Simulation summary

Calculations on one H2 molecule in amorphous ZnSnO3 (at one cell's bottleneck, centred 1.66 Å from the nearest atom of the undisturbed glass, closest contact H to O 1.68 Å) with rev-vdW-DF2 on r2SCAN+rVV10 geometries (remark: not checked against measurements; a learned potential made the glass; for the intact gas, which may also react with the glass; the gas reacts beyond the saddle; the energy may include a settling of the glass; a lower path may be missing) yield a gas permeation barrier, taken as the maximum insertion energy along the easiest path through the glass with respect to the free gas of 1.90 eV. Calculations on an N atom (in C2H6N; bonded to 2 C, and to Ga of the surface) of the adsorbed product of the step Ta(NMe2)5 → Ta(NMe2)4* + NMe2* on bare a-InGaZnO4 surface (adsorbate coverage of 0.86 per nm²) with r2SCAN ΔSCF on r2SCAN+rVV10 geometries (remark: not checked against measurements; one small patch, and a learned potential made the glass; the product may have lower forms) yield a shift of the N 1s binding energy relative to N bonded to 2 C and Ta in gaseous Ta(NMe2)5, mean over 5 alike atoms of 1.08 eV, an initial-state N 1s chemical shift relative to N bonded to 2 C and Ta in gaseous PDMAT, averaged over 5 such sites of 1.90 eV and a ΔEFS, final-state part of the N 1s CLS referenced to N bound to 2 C and Ta in gaseous Ta(N(CH3)2)5, mean of 5 such atoms of -0.82 eV. With rev-vdW-DF2, we obtain for CCHCHCC adsorbed on Al-terminated D023-ZrAl3(110) a shortest C-Al distance (adsorbate C, surface Al) of 1.93 Å, a shortest C-Zr distance (adsorbate C, surface Zr) of 2.49 Å, a longest carbon-carbon bond length in the adsorbate of 1.44 Å and a largest C-H bond length inside the adsorbate of 1.10 Å. Calculations on an O atom (bonded to 1 In and 2 Ga; 3.99 Å from the defect) at an O vacancy holding one H (charge +1; as H on metal; the missing O was bonded to 2 In and 2 Ga; nearest metals Ga at 1.9 Å, In at 2.1 Å, In at 2.3 Å, Ga at 2.5 Å and Ga at 3.7 Å) in amorphous ternary oxide containing indium and gallium in a mole ratio of 1 to 2 with r2SCAN (remark: not checked against measurements; a learned potential made the glass; the structure isn't a minimum in HSE06; without the cell's charged background, about 0.2 eV higher per unit of positive charge; with the core hole its sign may differ) yield an O 1s binding energy shift without final-state effects, relative to the O average in the defect-free film of 0.82 eV and an O 1s binding energy shift without final-state effects, relative to the same atom in the absence of the defect of 0.01 eV.